crystal	system	theory	remark	result
amorphous InGaZnO₄	O atom (bonded to 1 In and 3 Zn; 2.46 Å from the defect) at an O vacancy holding one H (charge +1; as H on metal; the missing O was bonded to 2 In and 2 Zn; nearest metals In at 2.0 Å, Zn at 2.2 Å, Zn at 2.2 Å, In at 2.6 Å and Zn at 3.2 Å)	HSE06 on r2SCAN geometries	such values missed their lab check; a learned potential made the glass	quadrupole coupling C_Q of ¹⁷O 1.80 MHz
Mo(110), with half a layer of O in threefold hollows (2×1)	C atom (in C3H9Si; bonded to 3 H and Si; one of 3 alike) of the adsorbed product of the step SiMe3(NMe2) → SiMe3* + NMe2*, coverage 0.89 per nm²	RPBE ΔSCF on r2SCAN+rVV10 geometries	its lab check passed, but had no case like this; the product may have lower forms; the hole is probably overscreened in this small cell	core-level C 1s binding energy (from the Fermi level, calibrated to one measured line) 284.45 eV